Calculated properties

| Crystal | Case | Functional | Remark | Result |
|---|---|---|---|---|
| *CH2CH(C)O → *CHCH(C)O + *H over Mo(111) | - | optB88-vdW//rev-vdW-DF2 | not checked against measurements | ΔEr (each adsorbed species calculated separately) -0.38 eV |
| reaction cyclo[CH2CH2CHCHCH]* → CpH* + H* on Al-terminated γ-TiAl(110) | - | RPBE//rev-vdW-DF2 | not checked against measurements | ΔEr (each adsorbed species calculated separately) 0.17 eV |
| (100) silicon with a 2×1 dimer reconstruction and every dimer atom singly H-terminated | etch step (*Si)SiBr3 → *SiBr + SiBr2(g) (SiBr2 leaving; once the site has reacted with 2 HBr), lateral cell size: 1.18 nm² | HSE06-D3(BJ)//r2SCAN+rVV10 | not checked against measurements; may include the relief of strain in an etched pit | reaction energy (to the adsorbed products, before desorption) 1.36 eV |
| reaction RuCl* → Ru* + Cl* on Al-terminated RuAl(100) precovered with 5.6 CH3 per nm² | periodic surface cell of 1.07 square nanometres | optB88-vdW//rev-vdW-DF2 | this method puts whole depositions too far uphill | ΔEr (each adsorbed species calculated separately) -0.22 eV |
| reaction Rh(cod)(Cp)* → Rh(cod)* + (Cp)* on Rh(111) | cod: 1,5-cyclooctadiene | RPBE//rev-vdW-DF2 | this method puts whole depositions too far uphill | ΔEr (each adsorbed species calculated separately) -1.43 eV |
| cleavage of chlorine from surface-bound SiClI, with SiI and Cl both staying adsorbed, on NiSi2(111) terminated by silicon | - | r2SCAN+rVV10//rev-vdW-DF2 | not checked against measurements | ΔEr (each adsorbed species calculated separately) -0.43 eV |
| glassy HfO2 | reaction Hf-O + NH3 → Hf-NH2 + H-O of one molecule with one Hf-O bond, single typical site: bond length 2.25 Å, Hf under attack with 6 O neighbors, departing O with 3 Hf neighbors and angles to the bond of 106° and 140° | PBE0-D3(BJ) on r2SCAN+rVV10 geometries | the same calculation in r2SCAN+rVV10 missed its lab check on reaction energies; a learned potential made the glass; other bonds change too; the search is unsure in glasses with a metal; the attacked bond doesn't fully break | ΔrE relative to the infinitely separated molecule and glass, negative if exoergic 1.14 eV |
| Si(001) 2×1 surface, H-terminated away from the reaction site, with one P atom immediately beneath the site | reaction Cl* + H* → HCl(g) (recombinative desorption) at neighbouring atoms of two dimers in one row (Si-Cl and Si-H), 2.36 nm² simulation cell | r2SCAN+rVV10 | not checked against measurements | reaction energy to the separated products 2.18 eV; pre-desorption reaction energy (to adsorbed products) 2.01 eV; desorption energy of the gaseous product 0.17 eV |
| SiOCH, modeled as methylated amorphous SiO2 with 2.8 Si-CH3 and 1.4 OH per nm² | reaction OH* + ethanedithiol → C2H5S2* + H2O (ethanedithiol = 1,2-ethanedithiol), 1.45 nm² periodic slab model | rev-vdW-DF2//r2SCAN+rVV10 | not checked against measurements; one patch of a glass that a learned potential made; the slab may have a lower form | E(adsorbed products) − E(separated reactants) 0.02 eV; reaction energy to the fully separated products, referenced to the separated reactants 0.23 eV; desorption energy of the gaseous by-product 0.21 eV |
| amorphous Si3N4 with 4.3 NH2 and 4.3 NH per nm² | reaction N-H* + GeCl4 → N-GeCl3* + HCl, 1.16 nm² cell | ωB97M-V//r2SCAN+rVV10 | not checked against measurements; its edge-sharing tetrahedra may be unusually reactive; one patch of a glass that a learned potential made; the slab has a lower form | reaction energy to the fully separated products, referenced to the separated reactants -0.18 eV |
| Si(001)-(2×1), otherwise clean, 1 subsurface C atom under the site | reaction SiH2Cl* → SiHCl* + H* (decomposition of an adsorbed fragment; the group's H moves to a surface Si atom that is three or more bonds from its site, and its Si atom bonds to a surface Si atom that is two bonds from its site) at the two atoms of one dimer (Si-SiH2Cl and Si-Cl), 2.36 nm² simulation cell | r2SCAN+rVV10 | not checked against measurements; other bonds change too | energy of reaction -1.17 eV |
| cyclo[C(CH2)CHCHCHCH]* → cyclo[C(CH)CHCHCHCH]* + H* on Ru(0001) | - | RPBE//rev-vdW-DF2 | not checked against measurements | ΔEr (each adsorbed species calculated separately) 0.31 eV |
| formation of adsorbed HCl from NiCl* and H*, leaving Ni*, on Al/Ni-terminated NiAl(110) | - | r2SCAN+rVV10//rev-vdW-DF2 | this method puts whole depositions too far uphill | ΔEr (each adsorbed species calculated separately) 1.80 eV |
| the reaction Sc(CH3C(O)CHC(CH2)O)(acac)2* → Sc(acac)2* + CH3C(O)CHC(CH2)O* on Al/Sc-terminated Al3Sc(111) | acac: acetylacetonate | RPBE//rev-vdW-DF2 | this method puts whole depositions too far uphill | ΔEr (each adsorbed species calculated separately) 0.08 eV |
| reaction CpH* → (Cp)* + H* on Ru/Si-terminated CsCl-type RuSi(110) | - | optB88-vdW//rev-vdW-DF2 | not checked against measurements | ΔEr (each adsorbed species calculated separately) 0.30 eV |
| Ta(110) bearing 3.3 terrace Cl per nm² | etch step *TaO + *Cl → TaOCl(g) (the Ta is an adatom, and takes Cl from the terrace), in-plane supercell area: 1.23 nm2 | rev-vdW-DF2//r2SCAN+rVV10 | not checked against measurements; its electronic state is in doubt; the open-shell product is less sure | reaction energy to the separated products 5.63 eV; product desorption energy 5.37 eV; ΔE_des of the volatile product from its most stable adsorbed configuration located 5.80 eV |
| the reaction Al(N(CH3)2)3F* → Al(N(CH3)2)3* + F* on Al/Rh-terminated RhAl(110) | - | optB88-vdW//rev-vdW-DF2 | this method puts whole depositions too far uphill | ΔEr (each adsorbed species calculated separately) 0.34 eV |
| reaction Co(NO)* → Co* + NO* on Si-terminated CoSi2(111) precovered with 2.7 Co per nm² | periodic surface cell of 1.12 square nanometres | optB88-vdW//rev-vdW-DF2 | this method puts whole depositions too far uphill; the program warned about an electronic state | ΔEr (each adsorbed species calculated separately) -0.09 eV |
| the reaction Ir(CH3CH(CH2)CH3)(CO)3* → Ir(CO)3* + CH3CH(CH2)CH3* on Al/Ir-terminated IrAl(110) | - | rev-vdW-DF2 | this method puts whole depositions too far uphill | ΔEr (each adsorbed species calculated separately) -0.13 eV |
| transfer of the cyclic ligand from Ti(cyclo[CCHCHCHCHCH])* to the Al-terminated Al3Ti(110) surface, leaving a bare Ti adatom | - | rev-vdW-DF2 | this method puts whole depositions too far uphill | ΔEr (each adsorbed species calculated separately) 1.56 eV |
| formation of SiI* and dmap* from SiIOCH(CH2N(CH3)2)(CH3)* on the Ni-terminated (100) facet of δ-Ni2Si (indexed with b < a < c) | dmap: 1-dimethylamino-2-propoxide | r2SCAN+rVV10//rev-vdW-DF2 | not checked against measurements; a bond is so stretched that an adsorbate may be little more than its pieces | ΔEr (each adsorbed species calculated separately) 0.18 eV |
| the reaction Ir(Me-amd)* + O* → Ir* + CH3NC(CH3)(O)NCH3* on Ir(111) | Me-amd: N,N'-dimethylacetamidinate | rev-vdW-DF2 | this method puts whole depositions too far uphill | ΔEr (each adsorbed species calculated separately) 1.17 eV |
| CH3C(C)CH* → CH3CC* + CH* on Al/Co-terminated CoAl(110) | - | optB88-vdW//rev-vdW-DF2 | not checked against measurements | ΔEr (each adsorbed species calculated separately) -0.38 eV |
| a-InGaZnO4 slab with 6.9 surface OH per nm² | reaction [C4H9S]* + Hf(NMe2)4 → NMe2* + [C4H9S]Hf(NMe2)3 (Hf(NMe2)4 = tetrakis(dimethylamido)hafnium) at a full inhibitor layer of butanethiol (bound by BuSH + OH* → C4H9S* + H2O; 5.2 per nm²), 1.16 nm² periodic slab model | r2SCAN+rVV10 | not checked against measurements; one patch of a glass that a learned potential made; the separated products may be too high; the slab has a lower form | reaction energy to the fully separated products, referenced to the separated reactants 1.03 eV |